Calculated properties

Calculations on the reaction Ru(EtCp)(dmpd) → C14H19Ru* + H* (by C-H scission; Ru(EtCp)(dmpd) = (2,4-dimethylpentadienyl)(ethylcyclopentadienyl)ruthenium) at a full inhibitor layer of butylphosphonic acid (bound by BuPO3H2 → PC4H10O3* + ½ H2; 5.7 per nm²), less one molecule per cell, on bare Ru(0001) (1.57 nm² cell) with r2SCAN+rVV10 (remark: an unconfirmed saddle; the reference layer relaxed to a lower form) yield a TS bond length of the reacting C–H pair of 1.75 Å, a TS bond length of the reacting H–Ru pair of 2.90 Å and a TS bond length of the reacting C–Ru pair of 4.05 Å.
With r2SCAN+rVV10, we obtain for the reaction Ta(NtBu)(NMe2)3 → C10H26N4Ta* + H* (by C-H scission; Ta(NtBu)(NMe2)3 = (tert-butylimido)tris(dimethylamido)tantalum) at a full inhibitor layer of (dimethylamino)trimethylsilane (bound by SiMe3(NMe2) → SiC5H14N* + ½ H2; 2.0 per nm²) on bare W(110) (1.48 nm² cell) (remark: the inhibitors move aside, over an unknown barrier) a TS bond length of the reacting C–H pair of 1.40 Å, a TS bond length of the reacting H–W pair of 1.81 Å and a TS bond length of the reacting C–W pair of 2.57 Å.